With PBEsol on rescaled r2SCAN geometries, we obtain for the Mn_Ir + N_i defect complex in Ir (#225) (pair at 1.80 Å in a cell of 108 lattice sites, no bridging host atoms, 3 Ir in the first shell of N) (remark: not checked against measurements; the functionals find different magnetic states) a pair binding energy (positive when binding is favorable) of 0.766 eV.
With rev-vdW-DF2, we obtain for Co(CO)$_{2}$(NO) on Co(0001) (remark: a ligand is bound by another atom than usual; some starts fell apart, so it may be short-lived) a nearest-neighbour N_ads–Co_surf distance of 1.84 Å, a d$_{max}$(Co-O) within the adsorbate of 2.05 Å, a d$_{max}$(C-O) within the adsorbate of 1.26 Å and a length of the Co–C bond in the adsorbed state of 2.23 Å.
Calculations on a Ga atom (bonded to 4 O; 3.24 Å from the defect) at interstitial H (charge -1; as H on metal; nearest metals Zn at 1.6 Å, Zn at 2.0 Å, Zn at 2.4 Å, Ga at 2.5 Å and Ga at 2.9 Å) in a-Ga-Zn-O (cation ratio Ga:Zn = 1:2) with HSE06 on r2SCAN geometries (remark: such values missed their lab check; a learned potential made the glass; usually not the lowest form at this charge; includes a lasting rearrangement of the glass; the sign means little, as η is near 1) yield a ⁷¹Ga QCC (C_Q) of 13.5 MHz.
With TASK on r2SCAN+rVV10 geometries, we obtain for (001)-oriented polar orthorhombic Hf$_{0.5}$Zr$_{0.5}$O$_{2}$ (space group Pca2_1) between short-circuited (110)-oriented tungsten electrodes (film of 8 cation layers, cation-ordered alloy, lattice-matched bcc W, sharp interfaces and one domain, cubic fluorite as the P = 0 reference, first metal plane of the top electrode made of Pt) (remark: not checked against measurements; an electrode reconstructed) a change in mean electron barrier of both interfaces on polarization reversal (P$_{up}$ − P$_{down}$) of 0.32 eV.
Calculations on the ($\mathrm{H_{i}}$–$\mathrm{Ga_{Al}}$) defect complex in θ-Al$_{2}$O$_{3}$ (charge 0, spin 1/2, on the Al site with 4 O at a mean 1.77 Å, about C1 symmetry, nucleus: H with 1 O at 1.49 Å, part of the defect and with the most spin) with DD-PBE0 on HSE06 geometries (remark: this charge is never the stable one) yield an A$_{iso}$(¹H) of 904 MHz, a ¹H anisotropic hyperfine constant b (A∥ = a + 2b) of 8.31 MHz and a site spin magnetisation (Voronoi-cell integration) of 0.524 electrons.
With r2SCAN with semicore states, we obtain for an O atom (bonded to 1 Ga and 3 Zn at 1.88 to 2.00 Å) in In-Ga-Zn oxide (amorphous, 1:3:6 metal atomic ratio) (quenched structure 5, no defects) (remark: such values missed their lab check; a learned potential made the glass) a ¹⁷O QCC (C_Q) of -2.92 MHz.
Calculations on the reaction SiH3Cl* → SiH2Cl* + H* on Si-terminated IrSi(011) (axes b < a < c) precovered with 2.5 CH2CHCH2 per nm² (1.57 nm² of surface per periodic cell) with RPBE//rev-vdW-DF2 (remark: the layer rearranges into a higher form than its reference, and a lower one may exist; DFT didn't follow the whole path) yield a reverse activation energy relative to the separately adsorbed products of 2.36 eV, a transition-state energy referenced to the vapour-phase reactant of 1.19 eV and a TS energy shift, covered minus clean surface, gas-referenced of 0.90 eV.
With HSE06 on r2SCAN geometries, we obtain for a Ga atom (bonded to 5 O; to 4 O without the defect; 2.50 Å from the defect) at interstitial H (charge -1; as a hydroxyl; nearest metals Ga at 2.5 Å, In at 2.5 Å, In at 2.9 Å, In at 2.9 Å and Ga at 2.9 Å) in a-In-Ga-O (cation ratio In:Ga = 2:1) (remark: such values missed their lab check; a learned potential made the glass; metals trap two of the electrons, and in HSE06 such forms are almost never as stable as charge +1; includes a lasting rearrangement of the glass) a ⁷¹Ga QCC (C_Q) of 11.2 MHz.
Calculations on the reaction Rh(C2H4)(Cp)* → Rh(Cp)* + C2H4* on Rh(100) with RPBE//rev-vdW-DF2 (remark: this method puts whole depositions too far uphill; a bond is so stretched that an adsorbate may be little more than its pieces; a pose with a barely broken bond is lower) yield a reaction energy with each species adsorbed separately of -0.54 eV.
With PBEsol on r2SCAN geometries, we obtain for P substituted at the Ir position in non-crystalline Ir$_{45}$Ta$_{55}$ (mean across local environments, one per site) (remark: the same calculation in r2SCAN missed its lab check; a learned potential made the glass; only 1 site gave a value; sites were chosen for an easy hop of the host's atom) a vacancy-mechanism activation energy referenced to Ir self-diffusion, ΔE$_{m}$ − E$_{b}$ with E$_{b}$ positive for attraction of -1.46 eV.
With HSE06, we obtain for Os on Zn's site in wurtzite ZnO (P63mc) (net spin 1 μB at charge +3 and 0 μB at charge +2) a (3+/2+) defect level above the top of the valence band of 0.98 eV and a (3+/2+) defect level below the bottom of the conduction band of 1.56 eV.
With r²SCAN, we obtain for Be on B's site next to a vacancy of B in BN (F-43m) (in its lowest form at each charge) (remark: the pair may not be bound; not checked against measurements) a lowest principal value of the elastic dipole tensor for q = -2, E$_{F}$ = E$_{VBM}$ (positive = expansive) of 7.1 eV, a P$_{2}$ (principal elastic dipole components ordered P$_{1}$ ≤ P$_{2}$ ≤ P$_{3}$, positive = expansive), q = -2, E$_{F}$ = E$_{VBM}$ of 10.1 eV and an elastic dipole tensor, max. principal value (q = -2, E$_{F}$ at VBM, > 0 for expansion) of 17.6 eV.
With HSE06, we obtain for the point defect $\mathrm{Pd_{In}}$ in InP (total spin moment of 2 μB in the -1 charge state and 1 μB in the -2 charge state) (remark: the spin is unsure; such energies were too low in their lab check) a vertical optical transition energy for electron ionization at q = -2 of 0.29 eV and a vertical emission energy for recombination of a valence band hole with the defect in charge state -2 of 1.06 eV.
With r2SCAN on PBEsol geometries, we obtain for a random distribution of Ga on the Ru sublattice of Ru (#194) (defect-to-lattice-site ratio 3.1:100) an approximate Ru share of the projected DOS at the Fermi level of 99 % and an approximate Ga share of the projected DOS at the Fermi level of 1 %.
Calculations on the ligand transfer F* + GaCl3 → Cl* + GaFCl2, which hands Cl to a top In atom (originally bonded to 3 O and 3 F) on bixbyite-structure In$_{2}$O$_{3}$(111) fluorinated to 3.4 F per nm² (simulation cell with a 1.78 nm² cross-section parallel to the surface) with RPBE//r2SCAN+rVV10 (remark: not checked against measurements) yield a most strongly bound state energy found, relative to the isolated reactants of -0.86 eV and a ΔE$_{rxn}$ from the most strongly bound state found to the separated products of 1.01 eV.
With LC-ωPBE-D3(BJ)/SMD//B3LYP-D4 with no outer waters and a literature proton hydration energy, we obtain for the proton dissociation step [Y(C$_{5}$H$_{7}$O$_{2}$)(H$_{2}$O)$_{6}$]^2+ <=> [Y(C$_{5}$H$_{7}$O$_{2}$)(OH)(H$_{2}$O)$_{5}$]^+ + H^+ in water (ligand, in any protonation state: acetylacetonate) (remark: the same calculation in ωB97M-V/SMD missed its lab check; the method's mean absolute error on like measurements is 4.1 log units) an acid dissociation constant (pKa) at 25 °C of 11.7.
Calculations on a Si dangling bond with three C back bonds near the interface of SiO$_{2}$ on 4H-SiC{0001} polar faces (0.8 Å into the 4H-SiC from interface 1, the Si face, (0001), of 4H-SiC against SiO2, total charge 0, reaction: Si• + H2S → Si-SH + H) with LC-ωPBE (remark: one path at one site in one model; more than one step, with one saddle converged; not checked against measurements) yield an E$_{a}$,fwd of 1.71 eV and a barrier height for the reverse reaction of 0.15 eV.
Calculations on a Zn atom (bonded to 4 O; 3.15 Å from the defect) at an O vacancy holding one H (charge +1; as H on metal; the missing O was bonded to 2 Ga and 2 Zn; nearest metals Ga at 1.8 Å, Ga at 2.1 Å, Zn at 2.4 Å, Zn at 2.4 Å and Zn at 3.5 Å) in a-Ga-Zn-O (cation ratio Ga:Zn = 1:1) with r²SCAN (remark: such values missed their lab check; a learned potential made the glass) yield a ⁶⁷Zn NQCC (C_Q) of 22.4 MHz and a quadrupolar asymmetry of 0.42.
Calculations on an In atom (with a share of the trapped electrons; neighbours O at 2.17, 2.18, 2.19 and 2.30 Å; nearest metal In at 2.87 Å; 2.07 Å from the defect) at an O vacancy holding one H (charge -1; as H on metal; the missing O was bonded to 4 In; nearest metals In at 2.0 Å, In at 2.1 Å, In at 2.3 Å, In at 2.4 Å and In at 3.8 Å) in a-In-Ga-O (cation ratio In:Ga = 1:1) with r²SCAN (remark: such values missed their lab check, which had only other elements; a learned potential made the glass; it may ionize in a larger cell; metals trap two of the electrons, and in HSE06 such forms are almost never as stable as charge +1) yield a ¹¹⁵In quadrupolar coupling constant C_Q of 345 MHz and a quadrupolar asymmetry of 0.57.
Calculations on the reaction HCl* → Cl* + H* on Al-terminated γ-TiAl(110) precovered with 11.0 Cl per nm² (1.37 nm² of surface per periodic cell) with harmonic transition-state theory on RPBE//rev-vdW-DF2 (remark: the layer has a lower arrangement that the search missed; the surface itself rearranges; counts from the reactant's rearranged layer; the top may be too high, as its layer is in a higher form than the reactant's; may include a further rebuilding of the surface; the layer is metastable) yield a log₁₀ of the reaction probability per gas-surface collision at 300 °C, without blocking by the layer of -30.5.
With PBEsol on HSE06 geometries, we obtain for the ($\mathrm{Cu_{i}}$–$\mathrm{Al_{Hf}}$) defect complex in baddeleyite-type HfO$_{2}$ (charge -1, spin 1/2, about C1 symmetry, nucleus: Hf with 7 O at 2.04 to 2.27 Å, 4.53 Å from the atom with the most spin) (remark: this charge is never the stable one) a site spin magnetisation (Voronoi-cell integration) of 0.019 electrons.
Calculations on the point defect $\mathrm{Na_{W}}$ in W$_{2}$C (#162) (chemical-potential range limited by precipitation of the pure elements or by vacancies forming spontaneously, without other compounds as competing phases) with r²SCAN (remark: not checked against measurements) yield a Na impurity formation energy in the W-rich limit, referenced to bulk Na of 1.58 eV and a Na impurity formation energy in the C-rich limit, referenced to bulk Na of 1.54 eV.
With DD-PBE0 on HSE06 geometries, we obtain for the ($\mathrm{V_{Si}}$–$\mathrm{P_{Si}}$) defect complex in zircon-type HfSiO$_{4}$ (charge 0, spin 1/2, about C1 symmetry, nucleus: O with 1 O at 1.31 Å, part of the defect and with the most spin) an isotropic ¹⁷O hyperfine constant A$_{iso}$ of -61.6 MHz, an A$_{dip}$(¹⁷O) (A∥ = A$_{iso}$ + 2A_dip) of -118 MHz, a ¹⁷O NQCC of 19.2 MHz and a site spin magnetisation (Voronoi-cell integration) of 0.682 electrons.
Calculations on InAlP2 (P-4m2) with Te on 6.25% of the P sites (1.4×10²¹ cm⁻³) (ordered alloy, periodic array of neutral dopants, at the undoped r2SCAN lattice, no spin-orbit coupling) with r²SCAN (remark: the same calculation in HSE06 missed its lab check) yield a theoretical shift in band-gap energy when the undoped host is given as many electrons, balanced by a uniform positive background charge of -0.021 eV.
With LDA on r2SCAN+rVV10 geometries, we obtain for (001)-oriented polar orthorhombic Hf$_{0.5}$Zr$_{0.5}$O$_{2}$ (space group Pca2_1) between short-circuited (110)-oriented molybdenum electrodes (8 cation planes thick, ordered alloy, bcc Mo strained to fit the film, single domain, polarization counted from cubic fluorite, with Si in place of all the outermost cations at its top interface, polarized toward the top interface) (remark: the same calculation in HSE06 missed its lab check; an interface reacted) an E$_{C}$ − E$_{F}$ at the interface that the polarisation points towards of 0.68 eV.
Calculations on SiHCl3 adsorbed on Si-terminated CoSi2(111) precovered with 4.0 (Cp) per nm² (1.49 nm² cell) with RPBE//rev-vdW-DF2 (remark: the same calculation in rev-vdW-DF2 missed its lab check on clean surfaces; the layer has a lower arrangement that the search missed; the clean surface's cell may differ in width) yield a ΔE$_{ads}$ relative to the clean surface (positive = weaker adsorption) of 0.04 eV.
With r2SCAN+rVV10, we obtain for the reaction In-O + HBr → In-Br + H-O of one molecule with one In-O bond in InGaZnO$_{4}$ (amorphous) (a single bond of length 2.19 Å selected for low TS energy, target In bound to 6 O, departing O bound to 1 Zn plus 3 In at 93°, 98° and 128° from the bond) (remark: a learned potential made the glass; other bonds change too; the molecule falls apart with no barrier; the attacked bond doesn't fully break) a ΔZPE of reaction (vs. free molecule + bare glass) of 0.17 eV.
With B3LYP-D4/C-PCM, we obtain for the second TS in the Si-O bond-breaking reaction of the SiO$_{2}$ model cluster Si(OH)F$_{2}$-OSiH$_{3}$ with OH⁻(aq) (no further explicit waters, etchant at 1 mol/L, associative path; at this point: Si-O breaks) an internuclear distance of the scissile Si–O bond to the leaving group of 2.563 Å and an imaginary-mode frequency ν$_{i}$ (magnitude) of 138 cm^-1.
With r2SCAN+rVV10 + harmonic transition-state theory on rescaled rev-vdW-DF2 geometries and vibrations, we obtain for outward migration of atomic oxygen at the scandium-terminated (010) surface of ScSi (c shortest, b longest, most weakly held atom of an adsorbed O layer, 10.3 atoms per nm² (6 per cell), remainder left on the surface, deeper minimum (2.15–4.3 Å) to shallower minimum (≤ 2.15 Å), both lowest-energy sites) (remark: not checked against measurements; a whole plane shifted sideways, so it may depend on the slab's size; the saddle leads to a state with a displaced host atom) a log₁₀[k(200 °C)/s⁻¹] of 2.8, a log₁₀[k(300 °C)/s⁻¹] of 4.5 and a log₁₀[k(400 °C)/s⁻¹] of 5.8.
Calculations on an O atom (bonded to 4 Zn; 2.79 Å from the defect) at interstitial H (charge -1; as H on metal; nearest metals In at 1.8 Å, Zn at 2.7 Å, In at 2.8 Å, Zn at 2.9 Å and Zn at 2.9 Å) in a-In-Zn-O (cation ratio In:Zn = 1:5) with LAK on r2SCAN geometries (remark: such values missed their lab check; a learned potential made the glass; usually not the lowest form at this charge; includes a lasting rearrangement of the glass) yield a ¹⁷O QCC (C_Q) of -2.16 MHz.
Calculations on HCl/Cu$_{2}$O(111) (14.5 molecules nm⁻² adsorbed on the clean surface) (simulation cell with a 1.24 nm² cross-section parallel to the surface) with r2SCAN+rVV10 (remark: a rebuilt layer, which a real surface needn't reach) yield an average Bader charge, before surface modification, on surface Cu atoms that receive 1 added Cl of 0.46 e, a mean Bader charge of surface Cu bonded to 1 added Cl, after modification of 0.58 e, a mean length of the intact back bonds to Cu, O before the modification (surface Cu bonded to 1 Cl of the added atoms) of 2.545 Å and a mean length of the intact back bonds to Cu, O after the modification (surface Cu bonded to 1 Cl of the added atoms) of 2.641 Å.
With ωB97X-D3(BJ), we obtain for the bimolecular gas-phase exchange RuCl4 + AlI3 → RuCl3I + AlClI2 (remark: a ground state's spin is unsure) a r_Ru–I (new bond in product 1) of 2.47 Å, a BO_Mayer(Ru–I) of the new bond in product 1 of 1.24 and a Hirshfeld partial charge on the Ru atom of the first product of 0.44 e.